{"compound": "ordered AlP0.8Sb0.2", "space_group": "I-4, tetragonal", "system": "(1 0 0) surface, 13.3 Å thick layer", "method": "BLYP+D3", "ionisation energy [eV]": 4.4}
{"compound": "Cu2CdIn2Se5", "space_group": "Cm, monoclinic", "system": "(0 1 0) surface, 6.2 Å thick layer", "method": "HSE12", "ionisation energy [eV]": 5.1}
{"compound": "PbHg4Se5", "space_group": "Imm2, orthorhombic", "system": "(1 0 0) surface, 4.4 Å thick layer", "method": "LDA", "ionisation energy [eV]": 5.7}
{"compound": "ordered Sb2S0.5Te2.5", "space_group": "Cm, monoclinic", "system": "two-dimensional (2D) nanosheet, 1-layer slab", "method": "PBEsol", "remark": "doubtful", "ionisation energy [eV]": 4.9}
{"compound": "MgMnBi2S4Cl2", "space_group": "C2/m, monoclinic", "system": "(0 1 0) surface, 5.7 Å thick layer", "method": "PBEsol", "remark": "not the ground state", "ionisation energy [eV]": 4.6}
{"compound": "germanium diiodide", "space_group": "P63mc, hexagonal", "system": "two-dimensional (2D) nanosheet, 2-layer-thick film", "method": "rVV10", "ionisation energy [eV]": 6.0}
{"compound": "aluminum tetraoxycarbide", "space_group": "Cmc21, orthorhombic", "system": "(0 1 0) surface, 8.6 Å thick layer", "method": "rSCAN", "ionisation energy [eV]": 5.8}
{"compound": "zinc-blende cadmium selenide", "space_group": "F-43m, cubic", "system": "(1 1 0) surface, 10.8 Å thick layer", "measured": "CdSe (wurtzite, P63mc): ionisation energy 6.62 eV ((110) face, photothreshold)", "method": "r2SCAN", "ionisation energy [eV]": 5.9}